Computed values

We ran DD-PBE0 on HSE06 geometries on the Nb-Y pair (Nb_Zr–Y_Zr) in monoclinic zirconium(IV) oxide (charge +1, spin 1/2, about C1 symmetry, nucleus: Y with 7 O at 2.18 to 2.36 Å, part of the defect, 2.36 Å from the atom with the most spin) (remark: the isotropic part lacks core polarization) and found that its isotropic hyperfine constant a of yttrium-89 is 3.17 MHz and its ⁸⁹Y uniaxial hyperfine constant (A∥ − a_iso)/2 is 0.12 MHz.

We ran DD-PBE0 on HSE06 geometries on N on O's site next to a vacancy of O in cubic Y2O3 (Ia-3) (charge +2, spin 1/2, about C1 symmetry, nucleus: Y with 5 O at 2.22 to 2.34 Å and 1 N at 2.39 Å, 2.39 Å from the atom with the most spin) (remark: the isotropic part lacks core polarization) and found that its isotropic hyperfine constant a of yttrium-89 is 4.88 MHz and its ⁸⁹Y uniaxial hyperfine constant (A∥ − a_iso)/2 is -0.66 MHz.

We ran hybrid DFT (HSE06) on the B-Y pair (B_Al–Y_Al) in aluminium nitride (charge -1, spin 1/2, about Cs symmetry, nucleus: Y with 5 N at 2.16 to 2.62 Å, part of the defect, 3.17 Å from the atom with the most spin) (remark: the isotropic part lacks core polarization) and found that its isotropic hyperfine constant a of yttrium-89 is -17.5 MHz and its ⁸⁹Y uniaxial hyperfine constant (A∥ − a_iso)/2 is -0.68 MHz.

We ran r2SCAN on HSE06 geometries on Y on Hf's site in HfZrO4 (Pc) (polar orthorhombic phase, Hf and Zr in alternate (001) planes, charge +1, spin 1, about C1 symmetry, nucleus: Y with 7 O at 2.15 to 2.40 Å, part of the defect, 4.63 Å from the atom with the most spin) (remark: a lower, rearranged state exists; the defect's images may have set the spin's place; the isotropic part lacks core polarization) and found that its isotropic hyperfine constant a of yttrium-89 is -1.09 MHz and its ⁸⁹Y uniaxial hyperfine constant (A∥ − a_iso)/2 is -0.57 MHz.

We ran r2SCAN on HSE06 geometries on the Y-Zr pair (Y_Hf–Zr_Hf) in monoclinic hafnium(IV) oxide (charge 0, spin 1/2, about C1 symmetry, nucleus: Y with 7 O at 2.16 to 2.37 Å, part of the defect, 2.37 Å from the atom with the most spin) (remark: the isotropic part lacks core polarization) and found that its isotropic hyperfine constant a of yttrium-89 is 2.86 MHz and its ⁸⁹Y uniaxial hyperfine constant (A∥ − a_iso)/2 is -0.07 MHz.